Simulation summary

Ti4Mn2BeOs [P4/mmm] was studied in DFT (PBE), where its volume equals 13.6 Å³/atom.

Within DFT (PBE), AuCuSn8 [C222] (remark: without LO-TO splitting) is found to have a highest zone-center phonon frequency of 147 cm-1.

Within DFT (PBEsol), the (110) surface of PdZnAl [F-43m] (slab thickness = 6.2 Å) is found to have a surface energy of 1.18 J/m2.

Within PET-OMat-S+D3(BJ) (machine-learned potential), the (100) surface of B3N2P [Imm2] (slab thickness = 4.1 Å) is found to have a surface energy of 1.95 J/m2.

Within PBE+D3(BJ), the neutral H interstitial (H_i) in InGaAs2 [P1] (supercell size: 24 atoms) is found to have a calculated gap between filled and empty levels of 0.000 eV.

Within DFT (LDA), Ca2SeO [P4/mmm] is found to have a calculated band gap of 1.84 eV.

The (10-10) surface of 2H-aluminum nitride (slab thickness = 10.8 Å) was studied in PBE+D3(BJ) (remark: doubtful: it includes the strain energy of another functional's geometry), where its surface energy equals 2.53 J/m2.

A sheet of In2SeS [Pm] (1 layer) was studied in SCAN, where its electron affinity equals 4.32 eV.

Within PET-OMAD-S (machine-learned potential), a neutral S monovacancy (V_S) in zirconium carbosulfide MAX phase (32 atoms per supercell, pure elements as reference) is found to have a formation energy of 4.07 eV.

The neutral O interstitial (O_i) in copper indium diselenide [P-4m2] (supercell size: 32 atoms) was studied in DFT (PBE), where its calculated gap between filled and empty levels equals 0.000 eV.

A neutral N monovacancy (V_N) (site 1 of 4) in AlBN2 [R3m] (supercell size: 32 atoms) was studied in DFT (r2SCAN), where its net spin moment of the cell equals 0.998 μB and its largest spin moment on one atom equals 0.110 μB.

Within rVV10, neutral S on the Mo site (S_Mo) (next to 6 Se) in MoSSe [P-6m2] (supercell size: 24 atoms) (remark: doubtful: the moment doesn't fit the electron count, so bands are partly filled on this k-mesh) is found to have a net spin moment of the cell of 0.615 μB and a largest spin moment on one atom of 0.227 μB.

La4Pb3 [I-43d] was studied in DFT (PBEsol), where its density of states within about 0.4 eV of the Fermi level equals 0.692 states/eV per atom.

The (0001) surface of rhenium [P6_3/mmc] (slab thickness = 11.2 Å) was studied in DFT (r2SCAN), where its density of states within about 0.2 eV of the Fermi level equals 0.526 states/eV per atom.

Within r2SCAN+rVV10, a free-standing 2D crystal of 1T-tin diselenide [P-3m1] (1-layer slab) is found to have an electron affinity of 5.24 eV. In experiments on SnSe2 (P-3m1), the electron affinity is 5.18 eV (n-type).

Ge2Si2N4SO [Cm] was studied in WC (remark: doubtful: it includes the strain energy of another functional's geometry), where its formation energy equals -0.88 eV/atom.

Y-site La (La_Y) (next to 4 Mg and 8 Y) in MgY2 [R32] (substituted fraction x = 1/16) was studied in rev-vdW-DF2 (remark: doubtful: it includes the strain energy of another functional's geometry), where its substitution energy equals -0.03 eV.

Ga2BAl3N6 [P31m] was studied in PET-MAD-S 1.6 (machine-learned potential), where its formation energy equals -1.18 eV/atom.

A (0001) film of Fe3Sn (about 8 Å thick) was studied in PW91, where its density of states within about 0.2 eV of the Fermi level equals 0.696 states/eV per atom, its spin polarisation near the Fermi level equals -24.65 % and its largest spin moment on one atom equals 2.356 μB.

Within DFT (PBE), Cs2NiPd2Se4 [Fmmm] is found to have a bulk modulus of 16 GPa.

Within DFT (r2SCAN), C substituting for N (site 8 of 8) in Si5GeN8 [Pm] (12.5% C) is found to have a lattice constant a of 7.667 Å, a lattice constant b of 2.970 Å, a lattice constant c of 7.783 Å, a mean distance from the doped site to its 3 nearest neighbours of 1.817 Å and a change in volume per atom of 2.765 %.

Within PBE+D3(BJ), a free-standing 2D crystal of monoclinic indium monoselenide [C2/m] (1-layer slab) is found to have a cleavage energy of 0.47 J/m2.

The (101) surface of dicobalt boride [I4/mcm] (slab thickness = 6.4 Å) was studied in DFT (PBE), where its work function equals 4.42 eV.

CeSnO4 [I4_1/amd] was studied in SevenNet-l3i5 (machine-learned potential), where its shear modulus (Hill average) equals 30.93 GPa, its Young's modulus (Hill average) equals 86.03 GPa, its elastic constant C11 equals 206.9 GPa, its elastic constant C12 equals 68.01 GPa, its elastic constant C13 equals 99.21 GPa and its elastic constant C33 equals 249.1 GPa.

The (100) surface of Pb3Sn2SeTe4 [I4mm] (8.9 Å film) was studied in hybrid DFT (HSE06), where its calculated smallest direct gap equals 0.872 eV.

A sheet of 1T-HfSe2 [P-3m1] (3 layers) was studied in HSE06@PBE, where its ionization energy equals 5.87 eV.

Within DFT (PBE), SrCaPb2Ti4O12 [I4/mmm] is found to have a formation energy of -2.69 eV/atom.

The (100) surface of Ir3Rh [I4/mmm] (7.6 Å film) was studied in DFT (PBEsol), where its surface energy equals 3.29 J/m2.

The (001) surface of indium bismuthide [P4/nmm] (slab thickness = 5.0 Å) was studied in DFT (PBE), where its work function equals 4.50 eV.

Within PBEsol+D3(BJ), a free-standing 2D crystal of BiInSe3 [R3m] (2-layer stack) (remark: doubtful) is found to have an ionization energy of 6.01 eV.

The (001) surface of scheelite-type yttrium arsenate (slab thickness = 8.4 Å) was studied in vdW-DF, where its electron affinity equals 3.36 eV.

A neutral Ge monovacancy (V_Ge) (next to 1 Ge and 3 Si) in Ge3Si [P-6m2] (32-atom supercell, Si-rich conditions) was studied in DFT (PBEsol), where its formation energy equals 2.96 eV.